Formula	Space group	Method	Result	experiment
intermetallic V₂Pd₅Pt₅	C2/m	r²SCAN+rVV10	crystal density 15.30 g/cc; decomposition energy (negative if stable) 1 meV atom⁻¹; cohesive energy per atom 5.56 eV/atom; electronic density of states at the Fermi level N(E_F) 0.97 per eV per atom	-
Zr₃Te₂ (zirconium telluride)	I4/mmm	r²SCAN+rVV10	crystal density 6.86 g/cc; decomposition energy (negative if stable) 43 meV atom⁻¹; cohesive energy per atom 5.44 eV/atom; electronic density of states at the Fermi level N(E_F) 0.37 per eV per atom	-
InSbSe	Pbam	r²SCAN+rVV10	crystal density 5.77 g/cc; decomposition energy (negative if stable) -11 meV atom⁻¹; cohesive energy per atom 3.16 eV/atom	-
NaBaIrH₆ (sodium barium iridium hydride)	F-43m	r²SCAN	crystal density 5.04 g/cc; decomposition energy (negative if stable) -28 meV atom⁻¹; cohesive energy per atom 3.32 eV/atom	-
ZnTeO4	P2/c	r²SCAN	crystal density 6.38 g/cc; decomposition energy (negative if stable) -19 meV atom⁻¹; cohesive energy per atom 3.77 eV/atom	-
marcasite-type RuSb2	Pnnm	r²SCAN+rVV10	crystal density 8.97 g/cc; cohesive energy per atom 4.39 eV/atom	density 9.063 g/cm³ (loellingite, 298 K)
CrIr₇N₁₆ (chromium iridium nitride)	P1	r²SCAN	crystal density 12.33 g/cc; decomposition energy (negative if stable) 323 meV atom⁻¹; cohesive energy per atom 5.16 eV/atom; electronic density of states at the Fermi level N(E_F) 0.13 per eV per atom	-
Hf₄Se (hafnium selenide)	I-42d	r²SCAN	crystal density 12.44 g/cc; decomposition energy (negative if stable) 87 meV atom⁻¹; cohesive energy per atom 6.07 eV/atom; electronic density of states at the Fermi level N(E_F) 0.28 per eV per atom	-
CrRhGe	P-62m	r²SCAN	crystal density 8.49 g/cc; decomposition energy (negative if stable) -10 meV atom⁻¹; cohesive energy per atom 4.65 eV/atom; electronic density of states at the Fermi level N(E_F) 0.45 per eV per atom	-
intermetallic AcHgBi₂	P4/mmm	r²SCAN+rVV10	crystal density 11.34 g/cc; decomposition energy (negative if stable) 6 meV atom⁻¹; cohesive energy per atom 3.06 eV/atom; electronic density of states at the Fermi level N(E_F) 0.33 per eV per atom	-
Zn₁₅CoW₈O₃₂ (zinc cobalt tungsten oxide)	P1	r²SCAN+U	crystal density 6.70 g/cc; decomposition energy (negative if stable) 152 meV atom⁻¹	-
MgBe₂Se₃ (magnesium beryllium selenide)	Cc	r²SCAN+rVV10	crystal density 3.91 g/cc; decomposition energy (negative if stable) 53 meV atom⁻¹; cohesive energy per atom 4.01 eV/atom	-
Ra5YO6	C2/m	r²SCAN	crystal density 8.54 g/cc; decomposition energy (negative if stable) 68 meV atom⁻¹; cohesive energy per atom 5.02 eV/atom; electronic density of states at the Fermi level N(E_F) 0.18 per eV per atom	-
orthorhombic zinc tin nitride	Pna2₁	r²SCAN	crystal density 6.53 g/cc; decomposition energy (negative if stable) -69 meV atom⁻¹; cohesive energy per atom 3.64 eV/atom	-
Sr₇CaBi₁₆O₄₈ (strontium calcium bismuth oxide)	P-31m	HSE06	crystal density 6.97 g/cc; decomposition energy (negative if stable) 27 meV atom⁻¹	-
PbPt₂Te₃ (lead platinum telluride)	P-3m1	r²SCAN+rVV10	crystal density 10.54 g/cc; decomposition energy (negative if stable) -6 meV atom⁻¹; cohesive energy per atom 4.24 eV/atom; electronic density of states at the Fermi level N(E_F) 0.45 per eV per atom	-